formula	space group	functional	computed smallest direct gap [eV]	lab value
Sb₂Se₃	Fdd2, orthorhombic	HSE06	1.190	Sb2Se3 (phase not stated): smallest direct gap 1.17 eV (polycrystal, stoichiometric)